Simulation summary

Formula, Space group, System, Theory, Result
ZnSiSe3, #148, -, optB86b-vdW, hole mass (harmonic mean over directions) 0.357 m_e
Cd2MnI2Cl4, C2/m, -, r²SCAN+rVV10, density 4.323 g/cm³; mean distance to the nearest neighbour 2.646 Å; lattice constant a 6.835 Å; lattice constant b 11.58 Å; lattice constant c 6.607 Å; β of the conventional cell 97.12 °
potassium sodium niobium oxide (KNaNb2O6), #6, -, SG4, calculated band gap 2.00 eV
CoAl4As4Se, #160, -, DFT-LDA, calculated band gap 0.00 eV
ZrAuAl intermetallic, #187, -, GGA-PBEsol, "resistivity times mean free path, ρλ (mean over directions) 13.77 10⁻¹⁶ Ω m²; resistivity times mean free path, ρλ (in the basal plane) 16.66 10⁻¹⁶ Ω m²; resistivity times mean free path, ρλ (along c) 10.22 10⁻¹⁶ Ω m²; Poisson's ratio (Hill average) 0.284; longitudinal speed of sound in a polycrystal 4.883 km/s; transverse speed of sound in a polycrystal 2.681 km/s"
AsSeCl, #160, -, r²SCAN+D3(BJ), lowest optical phonon at the zone centre (negative if imaginary) 96.67 cm⁻¹
CaGeF4, #38, -, EV93, mean electronic relative permittivity 2.758; long-wavelength refractive index (mean over directions) 1.661
Ta2W3Mo4, P-3m1, -, GGA-PBEsol, volume 15.9 Å³/atom
ordered SnS1.5Se0.5, #6, -, optB88-vdW, calculated smallest direct gap 1.115 eV
MgRh5 intermetallic, #155, "biaxial ε_∥ = -2.4%, (0001) plane", r2SCAN meta-GGA, strain normal to the (0001) plane 1.914 %
MgAg2SbS4, #121, -, vdW-DF3-opt1, formation energy -0.46 eV/atom
Be2SnSiP4, #82, -, r2SCAN meta-GGA, lowest optical phonon at the zone centre (negative if imaginary) 139.6 cm⁻¹; mean lattice thermal conductivity at 300 K 43.34 W/(m K); lattice thermal conductivity across the c axis at 300 K 45.94 W/(m K); lattice thermal conductivity along the c axis at 300 K 38.13 W/(m K); mean lattice thermal conductivity at 300 K with a single isotope of each element 47.91 W/(m K)